Computed values

Task: estimate the HSEsol result for Ga substituting for Ta (Ga_{Ta}) in TaSi2 (tantalum disilicide) (space group P3112) (1/9 substitution) (remark: doubtful: the average over energy may be far from the value at the Fermi level itself, and can even change the other way).
Answer: density of states N(E) averaged over approximately EF ± 0.4 eV 0.237 states/eV per atom

Q: What does DFT-HSE06 give for Zr2Sn (space group Pnma)?
A: The density of states N(E) averaged over approximately EF ± 0.4 eV is 0.642 states/eV per atom.

Q: What does r2SCAN+SOC give for Au2Ag (space group Pnma)?
A: The density of states N(E) averaged over approximately EF ± 0.4 eV is 0.268 states/eV per atom.

Q: What does DFT-r2SCAN give for LaRuIn5 (space group P4/mmm)?
A: The density of states N(E) averaged over approximately EF ± 0.4 eV is 0.411 states/eV per atom.

Q: What does DFT-r2SCAN give for Mg substituting for Zn (Mg_{Zn}) in Sc2RuZn2 (space group I4/mmm) (1/10 substitution)?
A: The density of states N(E) averaged over approximately EF ± 0.4 eV is 0.349 states/eV per atom.

Task: estimate the LDA (VWN) result for Pd substituting for Si (Pd_{Si}) in Hf3Si2 (space group P4/mbm) (12.5% Pd-doped).
Answer: density of states N(E) averaged over approximately EF ± 0.4 eV 0.762 states/eV per atom

Q: What does DFT-PBEsol give for Sr3Au2SnPb3 (space group Cm)?
A: The density of states N(E) averaged over approximately EF ± 0.4 eV is 0.415 states/eV per atom, the Hill shear modulus is 18.64 GPa, the Young's modulus (Voigt–Reuss–Hill average) is 48.74 GPa, the highest Γ-point phonon frequency of the simulation cell is 150.2 1/cm, the mixing enthalpy with respect to C2/m Sr3Au2Sn4 and C2/m Sr3Au2Pb4 is 7.187 meV atom⁻¹ and the Poisson's ratio from the Hill-averaged bulk and shear moduli is 0.308.

Task: estimate the rSCAN result for CaMg3Al8 (space group P3m1).
Answer: density of states N(E) averaged over approximately EF ± 0.4 eV 0.409 states/eV per atom

Task: estimate the HSEsol result for a neutral vacant Zr site (Va_{Zr}) in Mg2ZrRh (space group C2/m) (32 atoms/cell).
Answer: density of states N(E) averaged over approximately EF ± 0.4 eV 0.469 states/eV per atom

Q: What does r2SCAN+SOC give for delta-AuSn?
A: The density of states N(E) averaged over approximately EF ± 0.4 eV is 0.320 states/eV per atom.

Q: What does DFT-HSE06 give for Lu substituting for Y (Lu_{Y}) in Y2Pt9Sb (space group P4/mmm) (1/4 substitution)?
A: The density of states N(E) averaged over approximately EF ± 0.4 eV is 0.378 states/eV per atom.

Q: What does DFT-r2SCAN give for neutral antisite Mg on the In sublattice (Mg_{In}) in Mg5Pd4In4 (space group P-1) (26 atoms/cell) (remark: doubtful)?
A: The density of states N(E) averaged over approximately EF ± 0.4 eV is 0.254 states/eV per atom.

Q: What does DFT-HSE06 give for Ta substituting for Nb in Nb2In (space group I4/mmm) (1 in 18)?
A: The density of states N(E) averaged over approximately EF ± 0.4 eV is 0.573 states/eV per atom.

Q: What does DFT-HSE06 give for C substituting for N (site 3 of 4) in Hf7ZrN8 (space group P-1) (1 in 16)?
A: The density of states N(E) averaged over approximately EF ± 0.4 eV is 0.267 states/eV per atom.

Q: What does HSEsol give for C substituting for N in InGa3N2As2 (space group Cmm2) (1 in 8)?
A: The density of states N(E) averaged over approximately EF ± 0.4 eV is 0.109 states/eV per atom.

Task: estimate the DFT (LDA) result for neutral antisite Cu on the Mn sublattice (Cu_{Mn}) in LiCu3MnSe4 (space group P-43m) (36 atoms/cell).
Answer: density of states N(E) averaged over approximately EF ± 0.4 eV 0.558 states/eV per atom, spin polarisation of the electronic states near the Fermi level 40.40 %, total spin moment ms of the cell 6.953 μ_B and largest single-site spin moment (m_max) 2.715 μ_B